Cr substituting for Ni in wolframite-type NiMoO4 (P2/c) (1 in 4) was studied in r²SCAN+rVV10 (remark: not the ground state), where its substitutional energy equals -2.2 eV. Within HSE06, Fe substituting for In (FeIn) in In₂BP₃ (I-4m2, No. 119) (substituted fraction x = 1/10) (remark: doubtful: it includes the strain energy of another functional's geometry) is found to have a substitutional energy of 0.6 eV. Te substituting for As (TeAs) (site 4 of 4) in Ga₃In₃As₄Sb₂ (Pm, No. 6) (substituted fraction x = 1/8) was studied in r²SCAN+SOC (remark: doubtful: it includes the strain energy of another functional's geometry), where its substitutional energy equals 0.4 eV. In substituting for Ti (InTi) in hexagonal TiB₂ (substituted fraction x = 1/8) was studied in r²SCAN, where its substitutional energy equals 6.9 eV. Ge substituting for Sb in CaCu2Sb2O4Se2 (C2/m) (1 in 8) was studied in r²SCAN+D3(BJ), where its substitutional energy equals 0.6 eV. Cu substituting for Ag in Y2RuAgC (P4/mmm) (1 in 6) was studied in r²SCAN, where its substitutional energy equals 0.4 eV. Sn substituting for Al (SnAl) in Al₂CaBa₂As₄ (P-1, No. 2) (substituted fraction x = 1/8) was studied in MACE-MPA-0+D3(BJ) (machine-learned potential), where its substitutional energy equals 1.0 eV. N substituting for C (NC) in Al₂Mn₂YC (P4/mmm, No. 123) (substituted fraction x = 1/4) was studied in GGA-PBEsol, where its substitutional energy equals -0.8 eV. Co substituting for Al (CoAl) (site 3 of 3) in Al₆Fe (Cmcm, No. 63) (substituted fraction x = 1/24) was studied in r²SCAN+rVV10, where its substitutional energy equals 0.4 eV. Sb substituting for Sn (SbSn) in SnCd₃Te₄ (I-42m, No. 121) (substituted fraction x = 1/4) was studied in r²SCAN (remark: doubtful), where its substitutional energy equals 1.3 eV. Si substituting for Ge (SiGe) in PdGeSe₃ (C2/m, No. 12) (substituted fraction x = 1/6) was studied in PET-OMat-S (machine-learned potential) (remark: doubtful: it includes the strain energy of another functional's geometry), where its substitutional energy equals -0.5 eV. Within GGA-PBEsol, Re substituting for Sr (ReSr) in SnSrO₃ (Imma, No. 74) (substituted fraction x = 1/8) is found to have a substitutional energy of 9.2 eV. Se substituting for Te (SeTe) (site 2 of 2) in mitrofanovite Pt₃Te₄ (substituted fraction x = 1/16) was studied in rVV10, where its substitutional energy equals 0.1 eV. Within GGA-PBEsol, Sb substituting for Ru (SbRu) in WC-type RuB (substituted fraction x = 1/18) is found to have a substitutional energy of 4.9 eV. Within HSE06, Sc substituting for Pb (site 2 of 2) in LiTlPb2O6 (R3) (1 in 8) (remark: doubtful: it includes the strain energy of another functional's geometry) is found to have a substitutional energy of -5.1 eV. Li substituting for Pd (site 2 of 2) in D024 TiPd3 (P63/mmc) (1 in 36) was studied in BEEF-vdW, where its substitutional energy equals 0.6 eV. Within r²SCAN, Mg substituting for Ge (MgGe) in stannite CdCu₂GeSe₄ (substituted fraction x = 1/5) is found to have a substitutional energy of -1.3 eV. Pb substituting for Mg in Ba2MgAu (R3m) (1 in 7) was studied in HSE06, where its substitutional energy equals -0.7 eV. Within MACE-MPA-0 (machine-learned potential), Hg substituting for Ga (HgGa) in GaZn₂Hf₂ (P4/mbm, No. 127) (substituted fraction x = 1/6) is found to have a substitutional energy of 0.7 eV. Se substituting for Si (SeSi) (site 1 of 2) in two-layer pseudowollastonite (CaSiO₃) (substituted fraction x = 1/6) was studied in HSE06 (remark: doubtful: two programs disagree under PBEsol), where its substitutional energy equals 8.6 eV. Within MACE-MPA-0 (machine-learned potential), In substituting for Zn (InZn) in Al₂ZnPd₄La (R-3m, No. 166) (substituted fraction x = 1/4) is found to have a substitutional energy of 0.6 eV. Within GGA-PBEsol, Pb substituting for Ga in Ta2Fe3Ga (P63/mmc) (1 in 6) is found to have a substitutional energy of 3.0 eV. Within PET-MAD-S 1.6 (machine-learned potential), Ga substituting for Ge (GaGe) in TaYGe (P4/nmm, No. 129) (substituted fraction x = 1/8) is found to have a substitutional energy of 0.6 eV. Re substituting for Si (ReSi) in Bi₂Si₃O₉ (P6₃/m, No. 176) (substituted fraction x = 1/6) was studied in GGA-PBEsol (remark: doubtful: two programs disagree under PBEsol), where its substitutional energy equals 6.9 eV. Within r²SCAN, In substituting for Sn (InSn) (site 1 of 2) in Sn₂ReMoS₈ (P1, No. 1) (substituted fraction x = 1/6) (remark: doubtful: it includes the strain energy of another functional's geometry) is found to have a substitutional energy of -0.1 eV. O substituting for S (OS) in ordered AgAlS₀.₅Te₁.₅ (C2, No. 5) (substituted fraction x = 1/4) was studied in HSE06, where its substitutional energy equals -1.8 eV. Ge substituting for Sb (GeSb) in Co₃La₃Sb (P6₃/m, No. 176) (substituted fraction x = 1/4) was studied in GGA-PBEsol, where its substitutional energy equals 1.0 eV. Pd substituting for Si (PdSi) (site 3 of 3) in BaSi₂ (Pnma, No. 62) (substituted fraction x = 1/16) was studied in rev-vdW-DF2, where its substitutional energy equals 0.8 eV. Pd substituting for Ge in Ge (P-3m1) (1 in 36) was studied in r²SCAN+rVV10 (remark: doubtful), where its substitutional energy equals 0.6 eV. Sn substituting for Fe (SnFe) in Rh2O3(II)-type Fe₂O₃ (substituted fraction x = 1/16) was studied in r²SCAN (remark: doubtful: two programs disagree under PBEsol), where its substitutional energy equals 0.2 eV. Within OFR2, Pb substituting for Al (PbAl) in A15 AlNb₃ (Pm-3n, No. 223) (substituted fraction x = 1/8) (remark: doubtful: it includes the strain energy of another functional's geometry) is found to have a substitutional energy of 1.0 eV. Within rev-vdW-DF2, Sc substituting for Zr (ScZr) in ZrTe (P-6m2, No. 187) (substituted fraction x = 1/18) (remark: doubtful: it includes the strain energy of another functional's geometry) is found to have a substitutional energy of -0.4 eV.